{"formula": "a-InGaZnO (In:Ga:Zn = 1:4:1)", "case": "Ga atom (neighbours O at 1.85, 1.86 and 1.95 Å; H at 1.61 Å; nearest metal Ga at 3.11 Å; 1.61 Å from the defect) at an O vacancy holding two H (charge +2; as one H on metal and a hydroxyl; the missing O was bonded to 2 Ga and 1 Zn; nearest metals Ga at 1.8 Å, Ga at 1.9 Å, Zn at 2.6 Å, Ga at 2.9 Å and Ga at 3.7 Å)", "xc": "LAK ΔSCF on r²SCAN geometries", "remark": "not checked against measurements; a learned potential made the glass; without the cell's charged background, about 0.2 eV higher per unit of positive charge", "Ga 2p binding energy relative to the average for gallium in the defect-free film [eV]": 0.15}
{"formula": "the gas-phase dissociative electron attachment e⁻ + Sc(NH2)(OEt)2 → Sc(NH2)(OEt)⁻ + OEt", "xc": "r²SCAN-D4//ωB97X-D3(BJ)", "remark": "not checked against measurements; a structure keeps a stray imaginary mode", "thermochemical threshold at 0 K [eV]": 4.32}